First-principles data

H-terminated Si(111), reaction GeH3SiH3(g) + H* → SiH3* + GeH4(g) (exchange with a surface group; the molecule's Si atom gives one of its own H atoms to the leaving group, and takes the surface's) at a surface Si atom, cell area 1.15 nm²; HSE06-D3(BJ)//r2SCAN+rVV10 (remark: not checked against measurements); activation energy from the adsorbed state: 1.86 eV; E(TS) − E(separated reactants): 1.52 eV; reverse barrier height measured from the adsorbed product state: 2.05 eV; overall energy barrier including desorption (largest rise from any state to a subsequent one): 1.86 eV
α-cristobalite SiO2(101) with 4.9 single silanols per nm², reaction O-Fe(C5H5)* + H2O + H2O → O-Fe(OH)* + CpH + H2O (co-reactant's ligand exchange; following O-H* + FeCp2 → O-Fe(C5H5)* + CpH; the grafted Fe is bonded to one O and one OH of the surface), 1.63 nm² cell; HSE06-D3(BJ)//r2SCAN+rVV10 (remark: r2SCAN+rVV10 missed its lab check on barriers); activation energy from the adsorbed state: 1.27 eV; apparent barrier referenced to separated reactants: -0.22 eV; reverse reaction barrier relative to the adsorbed product state: 1.19 eV; overall energy barrier including desorption (largest rise from any state to a later one): 1.71 eV
a-Si3N4 (NH2 areal density = 4.3 nm⁻², NH areal density = 4.3 nm⁻²), etch step (*N)3SiF + HF(g) + H2O(g) → (*N)2SiF2 + *NH + H2O(g) (HF breaking the Si-N back bond, with H2O as the proton's relay), Si site, starting coordination 1 F (1.61 Å) + 3 N (1.74, 1.74, 1.75 Å), rupture of the 1.74 Å bond, lateral cell area 1.16 nm²; rev-vdW-DF2//r2SCAN+rVV10 (remark: r2SCAN+rVV10 missed its lab check on barriers; a higher saddle may lie on the way; a lower path may exist; its edge-sharing tetrahedra may be unusually reactive; one patch of a glass that a learned potential made; one site of one small amorphous model; the surface is metastable, as it has a lower form); activation energy from the adsorbed state: 2.17 eV
Ge(111) surface with each topmost Ge atom bonded to one H atom, etch step (*Ge)GeF3 + HCl(g) → *GeH + GeClF3(g) (HCl breaking the last Ge-Ge back bond; once the site has reacted with 2 HF), cell area 1.25 nm²; HSE06-D3(BJ)//r2SCAN+rVV10 with a ωB97M-V cluster correction (remark: r2SCAN+rVV10 missed its lab check on barriers; its electronic state is in doubt); activation energy from the adsorbed state: 2.77 eV; ΔE‡ measured from the separated reactants: 2.46 eV